Calculations on a single gas-phase pair of neutral Al and In atoms (lowest-energy state found, separate α and β spatial orbitals) with scalar-relativistic r2SCAN yield an expectation value of S² (0.2 Å apart) of 2.01, an expectation value of S² (0.25 Å apart) of 2.01, an expectation value of S² (0.3 Å apart) of 2.00, an expectation value of S² (0.35 Å apart) of 0.00, an expectation value of S² (0.4 Å apart) of 0.00 and an expectation value of S² (0.45 Å apart) of 0.00.

Calculations on an isolated pair of neutral Ti and Ta atoms (lowest electronic state found, spin-unrestricted) with scalar-relativistic r2SCAN yield an expectation value of S² (1.3 Å apart) of 0.75, an expectation value of S² (1.4 Å apart) of 0.75, an expectation value of S² (1.5 Å apart) of 1.76, an expectation value of S² (1.6 Å apart) of 1.76, an expectation value of S² (1.8 Å apart) of 3.77 and an expectation value of S² (2 Å apart) of 3.77.

With scalar-relativistic r2SCAN, we obtain for a single gas-phase pair of neutral B and Se atoms (lowest-energy state found, separate α and β spatial orbitals) an expectation value of S² (0.8 Å apart) of 0.76, an expectation value of S² (0.9 Å apart) of 0.75, an expectation value of S² (1 Å apart) of 0.75, an expectation value of S² (1.1 Å apart) of 0.76, an expectation value of S² (1.2 Å apart) of 0.76 and an expectation value of S² (1.3 Å apart) of 0.76.

Calculations on a single gas-phase pair of neutral Cu and Xe atoms (lowest-energy state found, separate α and β spatial orbitals) with scalar-relativistic r2SCAN yield an expectation value of S² (0.3 Å apart) of 0.76, an expectation value of S² (0.35 Å apart) of 0.75, an expectation value of S² (0.4 Å apart) of 0.75, an expectation value of S² (0.45 Å apart) of 3.76, an expectation value of S² (0.5 Å apart) of 3.75 and an expectation value of S² (0.6 Å apart) of 0.75.

Calculations on a single gas-phase pair of neutral N and Cd atoms (lowest-energy state found, separate α and β spatial orbitals) with scalar-relativistic r2SCAN yield an expectation value of S² (1 Å apart) of 0.75, an expectation value of S² (1.1 Å apart) of 0.75, an expectation value of S² (1.2 Å apart) of 0.75, an expectation value of S² (1.3 Å apart) of 0.76, an expectation value of S² (1.4 Å apart) of 0.76 and an expectation value of S² (1.5 Å apart) of 0.77.

Calculations on a single gas-phase pair of neutral Xe and Pb atoms (lowest-energy state found, separate α and β spatial orbitals) with scalar-relativistic r2SCAN yield an expectation value of S² (1.5 Å apart) of 2.01, an expectation value of S² (1.6 Å apart) of 2.01, an expectation value of S² (1.8 Å apart) of 2.01, an expectation value of S² (2 Å apart) of 2.01, an expectation value of S² (2.2 Å apart) of 2.01 and an expectation value of S² (2.4 Å apart) of 2.01.

Calculations on a single gas-phase pair of neutral Br and Te atoms (lowest-energy state found, separate α and β spatial orbitals) with scalar-relativistic r2SCAN yield an expectation value of S² (2.2 Å apart) of 0.76 and an expectation value of S² (2.4 Å apart) of 0.76.

Calculations on a single gas-phase pair of neutral Cd and La atoms (lowest-energy state found, separate α and β spatial orbitals) with scalar-relativistic r2SCAN yield an expectation value of S² (1.4 Å apart) of 0.77, an expectation value of S² (1.5 Å apart) of 3.78, an expectation value of S² (1.6 Å apart) of 3.77, an expectation value of S² (1.8 Å apart) of 3.77, an expectation value of S² (2 Å apart) of 3.76 and an expectation value of S² (2.2 Å apart) of 3.76.

Calculations on a single gas-phase pair of neutral Kr and Xe atoms (lowest-energy state found, separate α and β spatial orbitals) with scalar-relativistic r2SCAN yield an expectation value of S² (0.7 Å apart) of 2.00, an expectation value of S² (0.8 Å apart) of 2.00, an expectation value of S² (0.9 Å apart) of 2.00, an expectation value of S² (1 Å apart) of 2.00, an expectation value of S² (1.1 Å apart) of 2.00 and an expectation value of S² (1.2 Å apart) of 2.00.

Calculations on a single gas-phase pair of neutral Rb and Hf atoms (lowest-energy state found, separate α and β spatial orbitals) with scalar-relativistic r2SCAN yield an expectation value of S² (0.35 Å apart) of 0.76, an expectation value of S² (0.4 Å apart) of 0.76, an expectation value of S² (0.45 Å apart) of 3.75, an expectation value of S² (0.5 Å apart) of 3.75, an expectation value of S² (0.6 Å apart) of 0.77 and an expectation value of S² (0.7 Å apart) of 0.76.

With scalar-relativistic r2SCAN, we obtain for a single gas-phase pair of neutral He and W atoms (lowest-energy state found, separate α and β spatial orbitals) an expectation value of S² (1.4 Å apart) of 6.08, an expectation value of S² (1.5 Å apart) of 6.11, an expectation value of S² (1.6 Å apart) of 12, an expectation value of S² (1.8 Å apart) of 12, an expectation value of S² (2 Å apart) of 12 and an expectation value of S² (2.2 Å apart) of 12.

Calculations on an isolated pair of neutral Mg and La atoms (lowest electronic state found, spin-unrestricted) with scalar-relativistic r2SCAN yield an expectation value of S² (1.2 Å apart) of 8.75, an expectation value of S² (1.3 Å apart) of 3.86, an expectation value of S² (1.4 Å apart) of 3.88, an expectation value of S² (1.5 Å apart) of 3.90, an expectation value of S² (1.6 Å apart) of 3.92 and an expectation value of S² (1.8 Å apart) of 0.85.